rev-vdW-DF2 run on NO adsorbed on the Rh(211) surface (remark: this method missed its lab check) finished: Ead (negative = bound) = -2.89 eV, energy of formation from NH3(g), H2O(g) and H2(g) = 1.32 eV
PBE0-D3(BJ) on r²SCAN+rVV10 geometries run on hydrogenated a-SiCN containing 21 atom % H (Si46N32C26H28 supercell), reaction Si-H + NH3 → Si-NH2 + H2 of one molecule with one Si-H bond, single typical site, bond length 1.48 Å, target Si coordination: 1 H, 1 N, 2 C, leaving H coordination: 1 Si (remark: the same calculation in r2SCAN+rVV10 missed its lab check on reaction energies; the glass is a bond-switching model; this glass's gap and easiest reactions may be those of defects) finished: reaction energy (relative to the gas-phase molecule and pristine glass, by-product in the gas phase, negative if exothermic) = 0.02 eV
rev-vdW-DF2//r²SCAN+rVV10 run on non-crystalline SiO2 with 4.1 surface OH groups per square nanometer, reaction O-H* + HfI4 → O-HfI3* + HI at a full inhibitor layer of acetic acid (bound by AcOH + OH* → C2H3O2* + H2O; 3.4 per nm²), less one molecule per cell,, slab cell with a surface area of 1.45 nm² (remark: not checked against measurements; an unconfirmed saddle; one patch of a glass that a learned potential made; the slab has a lower form) finished: apparent activation energy relative to the separated reactants = -0.62 eV, ETS − EIS, with the adsorbed state as initial state (IS) = 0.49 eV, shift of the transition-state energy by the inhibitor, inhibited less uninhibited surface, each at its best site = -0.03 eV
r²SCAN with semicore states run on amorphous In-Ga-Zn oxide (In:Ga:Zn = 4:2:3), Zn atom (bonded to 4 O at 1.93 to 1.99 Å), defect-free, quenched sample 4 (remark: such values missed their lab check; a learned potential made the glass) finished: C_Q(⁶⁷Zn) = 21.1 MHz
r²SCAN run on cubic SiC (3C, F-43m) with 3.7% of the carbon atoms replaced by antimony (1.8×10²¹ cm⁻³), periodic neutral impurities, r2SCAN lattice of the undoped host, spin-orbit coupling neglected (remark: not checked against measurements; the valence band edge is ill-defined) finished: change in energy with doping of the lowest level arising from valence band edge splitting = -0.335 eV, spectral weight w of the lowest-lying state split from the VB edge = 59 %, doping-induced shift of the second-lowest sublevel of the split valence band edge = 0.724 eV, share of the valence-band-edge spectral weight in the second-lowest split level = 36 %
HSE06-D3(BJ) on r²SCAN+rVV10 geometries run on system of one Br atom and an unsupported graphene layer with one vacant C site (remark: r2SCAN+rVV10 missed the one such barrier measured; the atom probably desorbs more easily than it passes; partly strain, at r2SCAN+rVV10's lattice constant) finished: penetration barrier through the sheet from the landing site = 5.33 eV
r²SCAN run on the Σ3 (55-7)/(-1-13)[1-10] asymmetric tilt grain boundary in fcc Cu (remark: not checked against measurements; may depend on the cell's size) finished: W_sep (work of separation) = 2.90 J m⁻²
r²SCAN+rVV10 run on bare cobalt(0001), bis(ethylcyclopentadienyl)ruthenium adsorbed, slab cell with a surface area of 0.84 nm² (remark: a lower, reacted state exists; crowded by its periodic images) finished: shortest adsorbate–surface C–Co distance (C of the adsorbate, Co of the surface) = 2.28 Å, maximum relative elongation of the molecule's C–H bonds on adsorption = 4 %, total Bader charge of the adsorbed molecule = -0.12 e
scalar-relativistic r²SCAN run on N + In system (two neutral atoms in free space), lowest-energy state found, μ > 0 for In(δ+) polarity finished: dipole moment μ at an interatomic distance of 0.45 Å = -1.40 D, dipole moment μ at an interatomic distance of 0.5 Å = -1.21 D, dipole moment μ at an interatomic distance of 0.6 Å = -1.35 D, dipole moment μ at an interatomic distance of 0.7 Å = -1.35 D, dipole moment μ at an interatomic distance of 0.8 Å = -1.01 D, dipole moment μ at an interatomic distance of 0.9 Å = -0.41 D
RPBE//r²SCAN+rVV10 run on adsorbate-free m-ZrO2(-111), etch step *OH + *OH → *O + H2O(g) (H2O forming from OH and a neighbouring OH; once the site has reacted with 2 HBr), A = 1.33 nm² per surface cell (remark: not checked against measurements; a higher saddle may lie on the way; the initial surface may have a lower form; the saddle covers only a later part of the step) finished: activation barrier = 1.41 eV
harmonic transition-state theory on r²SCAN+rVV10//rev-vdW-DF2 run on SiBr3CH3(ads) → SiBr3(ads) + CH3(ads) on W(110) (remark: the same calculation in rev-vdW-DF2 missed its lab check on barriers; the path may rise further; only an estimate, as no saddle converged; further bonds break past the saddle) finished: lg(k_fwd/s⁻¹) at 200 °C = 11.0, lg(k_fwd/s⁻¹) at 300 °C = 11.2, lg(k_fwd/s⁻¹) at 400 °C = 11.4, log10 of the backward rate constant in site⁻¹ s⁻¹ at 300 °C and unit coverages = -5.3, log10 of the reactive sticking coefficient at 300 °C = 0.0
r²SCAN run on amorphous In-Ga-Zn oxide (In:Ga:Zn = 3:1:1), In atom (neighbours O at 2.11, 2.11, 2.18, 2.21 and 2.31 Å; nearest metal Zn at 3.07 Å; 1.97 Å from the defect) with the most spin in its sphere at an O vacancy (charge +1; the missing O was bonded to 3 In; nearest metals In at 2.0 Å, In at 2.1 Å, In at 2.3 Å, In at 3.3 Å and Ga at 3.6 Å) (remark: not checked against measurements; a learned potential made the glass; it may ionize in a larger cell; this method's Ga and In couplings were 30 to 70% too small in two measured radicals; the isotropic part lacks core polarization; this form is never the stable one in HSE06) finished: a_iso(¹¹⁵In) = 1207 MHz, ¹¹⁵In A-tensor principal value (smallest by absolute value) = 1170 MHz, ¹¹⁵In hyperfine interaction along the principal axis of second-strongest coupling = 1176 MHz, principal ¹¹⁵In hyperfine coupling constant of greatest magnitude = 1276 MHz
HISS run on H interstitial near the interfaces of a ZrO2/SiO2/Si(001) gate stack, 1.7 Å into the amorphous SiO2 from interface 1, the upper (001) face of Si against SiO2, bonded to 1 O at charge +1, bonded to 1 Si at charge -1, Fermi level at the VBM of Si, against H2 molecules (remark: one site in one model; probably a metastable form; not checked against measurements) finished: defect formation energy in charge state +1 = 0.53 eV, defect formation energy in charge state 0 = 2.40 eV
r²SCAN run on RhSi (space group P213), slip by [010] on (001), between atomic planes 1.43 Å apart finished: slip vector magnitude = 4.683 Å
HSE06 (partly with r²SCAN force constants) + T-matrix and Boltzmann transport run on 4H-SiC (space group P63mc), Ge on Si's site, 4H polytype, hexagonal (h) Si site, neutral, 1e20 defects/cm³ (remark: the same calculation in r2SCAN missed its lab check) finished: average defect scattering rate of 2 THz phonons from the force-constant difference alone = 0.0016 ns⁻¹, average defect scattering rate of 3 THz phonons from the force-constant difference alone = 0.011 ns⁻¹, average defect scattering rate of 4 THz phonons from the force-constant difference alone = 0.044 ns⁻¹, average defect scattering rate of 6 THz phonons from the force-constant difference alone = 0.45 ns⁻¹, average defect scattering rate of 8 THz phonons from the force-constant difference alone = 4.2 ns⁻¹, average defect scattering rate of 12 THz phonons from the force-constant difference alone = 5.4 ns⁻¹
scalar-relativistic CCSD(T) run on Ti + Te system (two neutral atoms in free space), lowest electronic state found, relative to the separated-atom limit (remark: not checked against measurements) finished: potential energy of interaction with the atoms 0.6 Å apart = 1064.2 eV, potential energy of interaction with the atoms 0.7 Å apart = 623.7 eV, potential energy of interaction with the atoms 0.8 Å apart = 391.7 eV, potential energy of interaction with the atoms 0.9 Å apart = 258.8 eV, potential energy of interaction with the atoms 1 Å apart = 174.8 eV, potential energy of interaction with the atoms 1.1 Å apart = 118.1 eV
r²SCAN on r²SCAN+rVV10 geometries run on a-SiN:H ([H] = 20 at.%, cell composition Si44N62H26), reaction Si-H + CH3OH → Si-OCH3 + H2 of one molecule with one Si-H bond, site-averaged over 3 representative bonds (remark: the same calculation in r2SCAN+rVV10 missed its lab check on reaction energies; the glass is a bond-switching model) finished: reaction energy (relative to the gas-phase molecule and pristine glass, by-product in the gas phase, negative if exothermic) = -0.28 eV
r²SCAN run on InGaZnO4 in the amorphous state, O atom (bonded to 1 In, 1 Ga and 1 Zn; 2.89 Å from the defect) at interstitial H (charge -1; as H on metal; nearest metals Zn at 1.8 Å, In at 2.0 Å, Ga at 2.8 Å, Ga at 3.1 Å and In at 3.2 Å) (remark: such values missed their lab check; a learned potential made the glass; usually not the lowest form at this charge) finished: ¹⁷O NMR quadrupolar coupling parameter C_Q = 4.20 MHz, electric field gradient asymmetry parameter = 0.79
r²SCAN+rVV10 run on TiCl4 adsorbed on a free monolayer of h-BN, coverage 0.74 per nm², intact finished: surface distortion energy = 0.00 eV, E_def(adsorbate) = 0.00 eV, interaction term of the adsorption energy, with adsorbate and surface in their deformed geometries = -0.39 eV, nonlocal correlation contribution to the adsorption energy (dispersion) = -0.26 eV, change in vibrational zero-point energy (ZPE) due to adsorption = 0.01 eV, highest harmonic ν̃ of the adsorbate = 502 1/cm
CCSD(T) with measured sublimation enthalpies and rev-vdW-DF2's formation energy of the solid run on reaction Mo(N(CH3)2)4(g) + 8 SiHCl3(g) → MoSi2(s) + 6 SiCl4(g) + 4 CH3NCH2(g) + 6 H2(g) finished: reaction enthalpy at 298 K = 0.29 eV
PBE0-D3(BJ)//ωB97X-D3(BJ) run on gas-phase ligand exchange Ir(MeCp)(chd) + AlCl3 → Ir(chd)Cl + Al(MeCp)Cl2, chd: 1,3-cyclohexadiene (remark: not checked against measurements) finished: ΔHTS (298 K, singlet, step 1 of 2, vs. separated reactants) = 6.7 kJ mol⁻¹
rev-vdW-DF2//r²SCAN+rVV10 run on F-covered bixbyite In2O3(111) with 3.4 F atoms per nm², reaction In* + 3 F* + 2 HNMe2(g) → In vacancy + InF(NMe2)2(g) + 2 HF(g) at a top In atom (originally bonded to 3 O and 3 F), A = 1.78 nm² per surface cell (remark: r2SCAN+rVV10 missed its lab check on which materials etch) finished: overall ΔE per removed atom = 6.37 eV
ωB97M-V//ωB97X-D3(BJ) run on gas-phase dissociative ionization e⁻ + IrCp(py) → Ir(py) + Cp⁺ + 2 e⁻, py: pyridine (remark: not checked against measurements) finished: reaction threshold energy from thermochemistry at 0 K = 13.42 eV
HSE06 on r²SCAN+rVV10 geometries run on HfO2 with the monoclinic P21/c structure, Be acceptors on 3.12% of the cation sublattice, O-site vacancies (1.56%) providing charge compensation, Hf31BeO63 SQS supercell, one configuration, matched to the polar phase's (001) plane at +2% biaxial strain, own lowest-energy orientation (remark: not checked against measurements) finished: calculated bandgap (counting any defect levels) = 5.41 eV
one-shot HSE06 on r²SCAN+rVV10 orbitals and geometries run on a free-standing (001) film of 6 cation layers cut from polar orthorhombic (Pca21) Hf0.5Zr0.5O2, polar axis c, Hf and Zr in alternate planes, with 2 NH3 taken up on each face per 26 Å² cell, faces named by its polarization as cut (remark: not checked against measurements; the film left that phase as it relaxed, and what it became depends on the search; sensitive to the arrangement of H; the k-mesh can miss a band edge) finished: ionization potential (IP) on the positive-polarization side = 4.50 eV, E_vac − E_VBM at the negative polar surface = 5.67 eV
scalar-relativistic r²SCAN run on Mo + Pd system (two neutral atoms in free space), b = 0 trajectory on the lowest electronic state found, as a function of relative translational energy (remark: not checked against measurements) finished: distance of closest approach at 1 eV = 1.876 Å, distance of closest approach at 3 eV = 1.779 Å, distance of closest approach at 10 eV = 1.600 Å, distance of closest approach at 30 eV = 1.384 Å, distance of closest approach at 100 eV = 1.136 Å, distance of closest approach at 300 eV = 0.913 Å
rev-vdW-DF2 run on the reaction N2H4* → NH2NH* + H* on Ir(111) precovered with 13.6 F per nm², 1.03 nm² cell finished: length of the breaking N-H bond in the transition state = 1.62 Å, magnitude of the imaginary vibrational wavenumber at the saddle point, slab kept rigid = 753 1/cm, Q_ads^TS (Bader, net) = 0.53 e, zero-point energy contribution to the forward activation barrier = -0.22 eV
HSE06 ΔSCF run on nitrided SiO2/Si(001), N atom (bonded to 2 Si at 1.62 to 1.63 Å with an angle of 130°; 0.0 Å from the defect's centre; 1.8 Å into the amorphous SiO2 from the interface) at an N dangling bond (backed by two Si) (charge -1; 1.8 Å into the amorphous SiO2 from the interface) in a stack (remark: atoms' shifts narrowly missed their lab check; one small model of the interface) finished: ΔEB(N 1s) relative to the same atom in the defect-free system = -3.43 eV
GGA-PBEsol run on cubic Mo (space group Im-3m, no. 229), substitutional Ir on the Mo site at the 1/2⟨111⟩ screw dislocation, b = 1/2⟨111⟩, line direction ⟨111⟩, defect spacing of 8.1 Å along the line finished: shortest interatomic distance to Ir in the bulk crystal = 2.74 Å, Löwdin charge of Ir in the bulk = 0.24 e
r²SCAN run on ferroelectric LiNbO3 (space group R3c, no. 161), tungsten atom occupying a lithium lattice site (remark: the spin is unsure) finished: number of unpaired spins in charge state +5 = 0.0, number of unpaired spins in charge state +4 = 1, number of unpaired spins in charge state -1 = 0.0, μ_W in the PAW sphere at defect charge state q = +4 = 0.72 Bohr magnetons
ωB97M-V//ωB97X-D3(BJ) run on electron-impact ion-pair formation from gas-phase Te(OH) giving Te⁺ + OH⁻ (remark: not checked against measurements) finished: reaction threshold energy from thermochemistry at 0 K = 9.90 eV
ωB97M-V run on gas-phase reaction Sc(acac)3 → Sc(CH3C(O)CHC(CH2)O)(acac) + Hacac, Hacac: acetylacetone (enol), acac: acetylacetonate (remark: this method missed its lab check on main-group barriers; the saddle lies below the separated products) finished: ΔH‡(298 K), single step = 178.5 kJ mol⁻¹, transition-state entropy relative to reactants at 298 K and 1 bar, one step = -26 J/(mol K)